At the scalar-relativistic CCSD(T) level, a pair of neutral Mn and Y atoms in vacuum (most stable electronic state found, E = 0 for the dissociated atoms) (remark: not checked against measurements; less sure, as one determinant describes the pair poorly) shows a potential energy of interaction with the atoms 0.7 Å apart of 529.9 eV, a potential energy of interaction with the atoms 1.6 Å apart of 5.569 eV, a potential energy of interaction with the atoms 1.8 Å apart of 2.363 eV and a potential energy of interaction with the atoms 2 Å apart of 1.193 eV.
At the ωB97M-V//ωB97X-D3(BJ) level, the gas-phase dissociative ionization e⁻ + SiHMe2Cl → SiHMeCl + CH3⁺ + 2 e⁻ (remark: not checked against measurements) shows a thermochemical threshold at 0 K of 13.74 eV.
According to r²SCAN-D4//ωB97X-D3(BJ), the vapor-phase elimination of atomic O from SiH3O to give SiH3 (parent molecule: siloxy radical) (remark: not checked against measurements) has a ΔE_diss(0 K) of 4.61 eV.
At the RPBE//rev-vdW-DF2 level, the reaction CH3CH2OH* + N(CH3)2* → HN(CH3)2* + CH3CH2O* on W(110) shows an E_act vs. separately adsorbed reactants of 0.41 eV.